First-principles data

Calculations on a neutral niobium vacancy defect in Rb3NbSe3Te in R3m (32 atoms per supercell, pure elements as reference) with SCAN+rVV10 (remark: doubtful: it includes the strain energy of another functional's geometry) yield an E_f of 3.94 eV.

With PET-OMat-S (machine-learned potential), we obtain for MoPd6Zn in P4/mmm an atomic volume of 15.0 Å³/atom.

With DFT (PBEsol), we obtain for scandium-site lutetium in BaScTe3 in P-1 (1 in every 6 substituted) a calculated width of the largest electronic gap close to E_F of 0.994 eV and a calculated highest occupied to lowest unoccupied eigenvalue gap of 0.994 eV.

Calculations on the (010) surface of Pd3Au4Cu in C2/m (10.0 Å film) with DFT (PBEsol) (remark: doubtful) yield a DOS within ~0.2 eV of E_F of 0.500 states/eV per atom.

Calculations on a (100)-oriented Fe8Pt surface in I4/mmm (8.6 Å thick film) with hybrid DFT (HSE06) yield a DOS within ~0.2 eV of E_F of 0.297 states/eV per atom, a spin polarization near the Fermi level of -20.02 % and a largest local spin magnetic moment μ_spin of 3.331 μ_B.

With MS1, we obtain for Sc3As2S in C2/m an atomic volume of 19.9 Å³/atom.

Calculations on neutral interstitial oxygen in YPd7Si2 in I4/mmm (supercell size: 30 atoms) with DFT (r2SCAN) yield a DOS within ~0.4 eV of E_F of 0.275 states/eV per atom.

With DFT (LDA), we obtain for TiVSn in I4/mmm a DOS within ~0.2 eV of E_F of 0.708 states/eV per atom.